DFT results

| compound | case | theory | distance between the closest pair of tantalum and fluorine atoms [Å] | distance between the tantalum and nitrogen atoms [Å] |
|---|---|---|---|---|
| gaseous TaF5(NH3)⁺ | doublet, in loosely held pieces, cation of: amminepentafluorotantalum | ωB97X-D3(BJ) | 1.836 | 4.554 |